DFT results

Crystal; Theory; Remark; Formation energy [eV]
single Nb dopant in HfO2 at a relative chemical potential Δμ(O) of −4.3 eV; VASP (HSE06 single points, Freysoldt); Fermi level 2 eV below the conduction edge; 0.535